Task: estimate the r²SCAN result for MgZrRh2 [Fm-3m].
Answer: volume 16.1 Å3/atom

Task: estimate the r2SCAN+rVV10 result for YAgHg [Pmmm].
Answer: current spin polarization (I_maj − I_min)/(I_maj + I_min) 0.0 %, root mean square Fermi velocity 5.26 10⁵ m/s, minimum plasma frequency over all directions 3.52 eV, ρ × λ 17.7 10⁻¹⁶ Ω m², ρλ figure of merit along the optimum axis 13.3 10⁻¹⁶ Ω m² and (ρλ)_max (worst axis) 22.9 10⁻¹⁶ Ω m²

Q: What does r2SCAN+rVV10 give for orthorhombic Ca2Si [Pnma]?
A: The calculated E_g is 0.48 eV.
As measured, Ca2Si (Pnma) has a band gap of 0.9 eV (298 K, from conductivity slope or optical absorption edge, not stated which).

Q: What does r2SCAN's bands fitted to HSE06's (with spin-orbit coupling) give for AcAl2H [P3m1] (temperature: 300, bands: hse06, carriers: holes, doping: 19)?
A: The E_g of the adopted band structure in HSE06 with spin-orbit interaction is 0.29 eV.

Task: estimate the r2SCAN+rVV10 result for K2Al2As2O7 [R-3m].
Answer: volume 16.4 Å3/atom

Task: estimate the r2SCAN+rVV10 result for CuSeCN [P63mc] (remark: without LO-TO splitting).
Answer: highest Γ-point phonon frequency 2191 1/cm

Q: What does r²SCAN give for PtSiSb [P21/c]?
A: The E_compound − E_competing phases is 9 meV atom⁻¹.

Q: What does r2SCAN+D4 give for Zr4O2N3F3 [P1]?
A: The density is 5.56 g cm⁻³.